DFT results

PET-MAD-S 1.6 (machine-learned potential) gives TiZnPt10P2 in I4/mmm a Voigt–Reuss–Hill shear modulus of 71.05 GPa, a Hill-averaged Young's modulus of 191.1 GPa, a C11 of 343.9 GPa, a C12 of 118.7 GPa, a C13 of 150.2 GPa and a C33 of 321.0 GPa. PET-OMat-S (machine-learned potential) gives L12 Ni3Ge a volume per atom of 11 Å³/atom. DFT (r2SCAN) predicts that SrNa2SiTe4 in I222 has a volume per atom of 34 Å³/atom. hybrid DFT (HSE06) gives W3MoO12 in I4mm (6 GPa) a relative volume variation of -3.632 %. DFT (r2SCAN) gives Ti2PBi in P6_3/mmc a D_calc of 7.411 g/cc, a mean nearest-neighbour distance of 2.565 Å, a unit-cell parameter a of 3.677 Å, a c of 12.85 Å and a mean distance d_avg of the 6 nearest atoms from the Bi site of 2.908 Å. rev-vdW-DF2 gives AsOF in Pnma (remark: doubtful) a c of 5.193 Å. DFT (r2SCAN) predicts that Zr6Ge2N in P-31m (-2% equibiaxial strain in (11-20)) has a unit-cell parameter a of 6.202 Å, a c of 5.332 Å, a D_calc of 6.472 g/cc, a mean nearest-neighbour distance of 2.395 Å, a shortest N–neighbor distance in the first coordination shell of 2.331 Å and a maximum first-shell bond length around nitrogen of 2.332 Å. DFT (r2SCAN) gives Ca2AlTaO6 in Fm-3m a heat of formation of -3.4 eV per atom.